Simulation summary

r2SCAN+rVV10 gives trigonal Sm2O2Se(01-11) on a rhombohedral KLaO2(10-14) substrate a work per unit area to separate the interface into two free surfaces of 0.781 J/m^2, a shortest nearest-neighbour distance across the interface of 2.31 Å and an interface dipole Δ of 1.76 eV.
r2SCAN+rVV10 gives cubic SrTe(100) on an ε-GaSe(0001) substrate a work per unit area to separate the interface into two free surfaces of 0.249 J/m^2, a shortest nearest-neighbour distance across the interface of 3.81 Å and an interface dipole Δ of -0.0101 eV.